Calculated properties

Task: estimate the r2SCAN result for Al3C3Zr (space group R3m).
Answer: density 4.21 g cm⁻³, energy relative to the most stable decomposition products 68 meV/atom, crystal binding energy relative to isolated atoms 6.01 eV atom⁻¹ and density of states at the Fermi level 0.15 per eV per atom

Task: estimate the r2SCAN result for MgMo3S4 (space group P-1).
Answer: calculated E_g 1.3 eV